{"compound": "bare β-Si3N4 (0001) surface", "system": "surface Si atom (bonded to 3 N, and to C of the adsorbate; 0.1 Å below the adsorbate-free surface's top heavy atom) beside reacted SiMe3Cl (split into C3H8Si (on N and Si), H (on N) and Cl (on Si)), coverage 0.67 × 10¹⁴ cm⁻²", "method": "r²SCAN+rVV10", "remark": "the surface is metastable, as it has a lower form; other products may be lower", "shortest Si–N bond [Å]": 1.63, "maximum Si–N bond length [Å]": 1.87, "d(Si–C_ads) [Å]": 1.86}